Simulation summary

## KYAs2O7 (C2)
r²SCAN results
E_form: -2.2 eV/atom

## CuFeSe4 (P21/c)
r²SCAN results
E_form: -0.2 eV/atom